Calculated properties

## Ir(111) (clean surface), ordered monolayer of the phosphonic acid C6H7O3P (R-PO(OH)2 → RPO3* + H2, R = phenyl), coverage 4.49 molecules nm⁻², 2 per surface cell
rev-vdW-DF2 results
remark: not checked against measurements
surface work function prior to functionalisation: 5.79 eV

## Pt(111) (clean surface), ordered monolayer of the amine C6H7N (R-NH2 → RNH2*, R = phenyl), coverage 4.28 molecules nm⁻², 2 per surface cell
r2SCAN+rVV10 on rev-vdW-DF2 geometries results
remark: not checked against measurements
surface work function prior to functionalisation: 5.84 eV